Calculated properties

PBE gives ZnCdMg₂O₄ (space group #38) an elastic Debye temperature of 367.8 K.
PBE gives CdSnO₃ (cadmium metastannate) (space group #12) an elastic Debye temperature of 372.5 K.
PET-OMAD-S (machine-learned potential) gives VTaB₄ (space group #71) an elastic Debye temperature of 786.9 K.
PET-OMat-S (machine-learned potential) gives Cd₅ZnP₂Bi₂ (space group #65) an elastic Debye temperature of 113.6 K.
SevenNet-l3i5 (machine-learned potential) gives Cd₃Mg₄O₇ (space group #12) an elastic Debye temperature of 501.7 K.
PBEsol gives Cs₄IBr₃ (space group #221) an elastic Debye temperature of 107.5 K.
LDA gives GaAlSb₂ (space group #115) an elastic Debye temperature of 274.8 K.
PBEsol predicts that Ga₃ScO₆ (space group #148) has an elastic Debye temperature of 593.5 K.
PBEsol predicts that GaIn₄Sb₅ (space group #44) has an elastic Debye temperature of 205.1 K.
PET-OMAD-S (machine-learned potential) gives SnMg₄Si₃N₈ (space group #160) an elastic Debye temperature of 635.2 K.
rigid-ion Morse (force field) gives SnZnMgSiO₆ (space group #146) an elastic Debye temperature of 544.2 K.
PET-OMat-S+D3(BJ) (machine-learned potential) predicts that AlScIn₂N₄ (space group #10) has an elastic Debye temperature of 607.8 K.
SevenNet-0 (machine-learned potential) predicts that Sc₂GaInO₆ (space group #8) has an elastic Debye temperature of 430.4 K.
MACE-MPA-0 (machine-learned potential) gives Al4N2SbP (space group Pm) an elastic Debye temperature of 427.3 K.
Stillinger-Weber (force field) gives ZnHg₂S₃ (space group #44) an elastic Debye temperature of 206.9 K.
PET-OMAD-S (machine-learned potential) predicts that Ag₄Na₂S₃ (space group #12) has an elastic Debye temperature of 190.6 K.
PBE predicts that CrTiC₂ (space group #166) (remark: doubtful) has an elastic Debye temperature of 932.8 K.
PET-OMAD-S+D3(BJ) (machine-learned potential) predicts that AlGaInAs₃ (space group #44) has an elastic Debye temperature of 282.8 K.
r2SCAN gives PbSnGe₂Se₄ (space group #123) an elastic Debye temperature of 267.7 K.
PBEsol gives PbSnF₄ (space group #123) an elastic Debye temperature of 243.6 K.
LDA gives AlScN₂ (space group #123) an elastic Debye temperature of 1034 K.
PET-OMAD-S (machine-learned potential) predicts that PbSnSe₂ (space group #123) has an elastic Debye temperature of 191.4 K.
MACE-MPA-0 (machine-learned potential) gives Pb₂SeS (space group #123) an elastic Debye temperature of 188.2 K.
LDA gives MgCdGa4O8 (space group F-43m) an elastic Debye temperature of 505.0 K.
MACE-MPA-0 (machine-learned potential) gives Al4PAsSb2 (space group Cm) an elastic Debye temperature of 314.8 K.
PBEsol gives In₂Sc₃N₅ (space group #139) an elastic Debye temperature of 660.8 K.
MACE-MPA-0+D3(BJ) (machine-learned potential) predicts that HfZrSiGeO8 (space group I-4m2) has an elastic Debye temperature of 564.0 K.
PET-OMat-S (machine-learned potential) gives AlGa3As4 (space group Pm-3m) an elastic Debye temperature of 267.6 K.
EAM (force field) predicts that gamma′-Co₃Al has an elastic Debye temperature of 670.8 K.
MACE-MPA-0 (machine-learned potential) gives SnSiGeO6 (space group P1) an elastic Debye temperature of 315.1 K.
PET-OMat-S (machine-learned potential) gives LiCo3Fe3Si2Ge2 (space group R3m) an elastic Debye temperature of 478.7 K.
PET-OMAD-S (machine-learned potential) predicts that SrLiNaGeS₄ (space group #82) has an elastic Debye temperature of 246.8 K.